First-principles data

## divanadium carbide (V2C) (P-3m1, #164), (10-10) surface plane, V-terminated, with C beneath
r²SCAN results
directionally averaged tensile surface stress: 2.5 N/m

## Ca4GeSi (R-3m, #166), (01-12) surface plane, terminated by 2 Ca, with GeSi beneath
r²SCAN results
directionally averaged tensile surface stress: 1.2 N/m